Computed values

[DFT-r2SCAN] GaAlB2N4 (R3m), under biaxial strain of +0.5% in the (0001) plane: calculated smallest direct gap = 4.085 eV
[r2SCAN+D3(BJ)-ATM] NaAg4Br5 (I4/mmm): mean electronic relative permittivity = 4.652, long-wavelength refractive index (mean over directions) = 2.157, birefringence (extraordinary less ordinary index) = -0.025
[PBE0] Sc2InGaN4 (Pm), at the lattice parameters of Sc2InAlN4: calculated band gap = 3.53 eV
[DFT-r2SCAN] Mn2N (Pnnm): density of states within about 0.4 eV of the Fermi level = 0.470 states/eV per atom, spin polarisation near the Fermi level = 5.50 %, largest spin moment on one atom = 2.519 μB [expt.: Mn2N (orthorhombic, Pbcn): ordered moment = 1.6 μB (for Mn, 120 K)]
[SOGGA] HfNbN (Pmn2_1): volume = 13.9 Å³/atom
[DFT-r2SCAN] In2Ga2PSb3 (R3m): lattice constant a = 4.368 Å, lattice constant c = 42.94 Å, density = 5.375 g/cm³, mean distance to the nearest neighbour = 2.608 Å
[DFT-PBEsol] WRh (Pmma), +1.2% biaxial strain in the (010) plane (remark: without LO-TO splitting): highest zone-center phonon = 209 cm-1
[DFT-r2SCAN] Ba2Ta2O7 (C2/m): electron effective mass = 0.59 m_e
[DFT (LDA)] Sn2Ge3 (R3m): density of states within about 0.2 eV of the Fermi level = 0.054 states/eV per atom
[WC] YZn2GaAl (Imm2): calculated band gap = 0.00 eV
[PET-OMat-S (machine-learned potential)] Mn2CoZn (P4mm), under biaxial strain of +0.75% in the (100) plane: volume = 12.0 Å³/atom
[r2SCAN+rVV10] CoBiS (Pmn21): calculated band gap = 0.00 eV
[DFT-HSE06] RbScO2 (P63/mmc), +2% uniaxial strain along [1-100], other dimensions held: lowest optical phonon at the zone centre (negative if imaginary) = 66.01 cm⁻¹
[PET-OMAD-S (machine-learned potential)] MgScNO (P4/mmm), at 2.5 GPa (remark: without LO-TO splitting): highest zone-center phonon = 554 cm-1
[r2SCAN50] RbTaSCl4 (C2), under biaxial strain of +2% in the (010) plane, other dimensions fixed: calculated smallest direct gap = 6.409 eV
[WC] TaNb3C2Sb2 (P3m1): density of states within about 0.2 eV of the Fermi level = 0.532 states/eV per atom
[r2SCAN+D3(BJ)] In3GaSe2S2 (R3m): lattice constant a = 3.875 Å, lattice constant c = 49.20 Å, density = 4.953 g/cm³, mean distance to the nearest neighbour = 2.537 Å, shortest distance from In to its first shell of neighbours = 2.523 Å, longest distance from In to its first shell of neighbours = 2.784 Å
[DFT-r2SCAN] GeZr2S3Se3 (P3m1), -1.5% biaxial strain in the (10-10) plane (remark: doubtful: the gap is so narrow that the bands may be crossed or inverted): calculated smallest direct gap = 0.999 eV
[DFT-r2SCAN] Ag2GeTe2O (Cmc2_1): volume = 26.3 Å³/atom
[MACE-MPA-0 (machine-learned potential)] V6Mo3ZnSn2 (Immm) (remark: without LO-TO splitting): highest zone-center phonon = 262 cm-1
[r2SCAN+rVV10+SOC] CdZn4S3Te2 (R3m), P = 4 GPa: volume = 22.6 Å³/atom
[DFT-PBEsol] KCdYF6 (P312) (remark: without LO-TO splitting): highest zone-center phonon = 444 cm-1
[DFT-HSE06] Sc2Se2Te (Immm), P = 1 GPa: calculated smallest direct gap = 2.078 eV
[DFT-PBEsol] TiNbZn2 (P4/mmm), +2% uniaxial strain along [100]: calculated band gap = 0.00 eV